Computed values

[r2SCAN meta-GGA] Si, C–Al defect pair (C_i–Al_Si), in the q = -1 charge state (remark: such values missed their lab check; one k-point can split like atoms by about 0.3 eV; the frozen core may make Si's shifts 10 to 20% too large): initial-state chemical shift of the silicon 2p binding energy for one atom 1.1 Å from the centre of the defect, referenced to the perfect lattice = -0.24 eV, initial-state chemical shift of the silicon 2p binding energy for one atom 1.6 Å from the centre of the defect, referenced to the perfect lattice = -0.19 eV, Si 2p core-electron binding energy shift ΔCEBE referenced to defect-free bulk (initial-state model, mean of 2 atoms at a distance of 3.0 Å from the defect centre) = -0.33 eV, Si 2p core-electron binding energy shift ΔCEBE referenced to defect-free bulk (initial-state model, mean of 2 atoms at a distance of 3.3 Å from the defect centre) = -0.36 eV, Si 2p core-electron binding energy shift ΔCEBE referenced to defect-free bulk (initial-state model, mean of 2 atoms at a distance of 3.5 Å from the defect centre) = -0.75 eV, initial-state chemical shift of the silicon 2p binding energy for one atom 3.7 Å from the centre of the defect, referenced to the perfect lattice = -0.48 eV
[r2SCAN meta-GGA] 4H-SiC [#186], vacancy–F defect pair (VSi–FC), 4H structure, charge state -1, at the silicon site coordinated by 4 C at 1.88 to 1.89 Å and the carbon site coordinated by 4 Si at 1.88 to 1.90 Å (remark: such values missed their lab check; the frozen core may make Si's shifts 10 to 20% too large): Si 2p core-electron binding energy shift ΔCEBE referenced to defect-free bulk (initial-state model, mean of 2 atoms at a distance of 2.4 Å from the defect centre) = 0.99 eV, initial-state chemical shift of the silicon 2p binding energy for one atom 2.7 Å from the centre of the defect, referenced to the perfect lattice = 0.77 eV, Si 2p core-electron binding energy shift ΔCEBE referenced to defect-free bulk (initial-state model, mean of 2 atoms at a distance of 3.2 Å from the defect centre) = -0.88 eV, initial-state chemical shift of the silicon 2p binding energy for one atom 3.3 Å from the centre of the defect, referenced to the perfect lattice = -0.91 eV, initial-state chemical shift of the silicon 2p binding energy for one atom 3.9 Å from the centre of the defect, referenced to the perfect lattice = -0.91 eV, Si 2p core-electron binding energy shift ΔCEBE referenced to defect-free bulk (initial-state model, mean of 2 atoms at a distance of 4.0 Å from the defect centre) = -0.99 eV